| Formula | Space group | System | Functional | Remark | log10 of the diffusion coefficient in m²/s at 100 °C | log10 of the diffusion coefficient in m²/s at 400 °C | log10 of the diffusion coefficient in m²/s at 800 °C | Diffusion activation energy Q (from the slope of the Arrhenius plot at 400 °C) [eV] | log10 of the diffusion pre-exponential factor D0 (m²/s) at 400 °C |
|---|---|---|---|---|---|---|---|---|---|
| IrO2 | P42/mnm | P migration by the interstitial mechanism, in the fastest direction, along [001] | PBEsol + harmonic transition-state theory on rescaled r2SCAN geometries and vibrations | not checked against measurements; one saddle of the network is mostly a move of host atoms, with an assumed prefactor; most of the impurity would be trapped at vacancies, so a measured diffusivity would be lower; reaching this path from the most stable site may cost more | -26.5 | -17.5 | -13.3 | 1.50 | -6.2 |
| RhSi | Pnma | I migration by the interstitial mechanism, at rest I takes a site of Si and pushes that atom out, in the fastest direction, along [010] | r2SCAN + harmonic transition-state theory | not checked against measurements; the lowest interstitial has a host atom off its site, which may take a high barrier to reach; the small cell strains the interstitial, raising its energy; the small cell strains the saddle, raising its energy; one saddle of the network is mostly a move of host atoms, with an assumed prefactor; a lower path may have been missed; most of the impurity would be trapped at vacancies, so a measured diffusivity would be lower | -46.1 | -28.8 | -20.7 | 2.88 | -7.2 |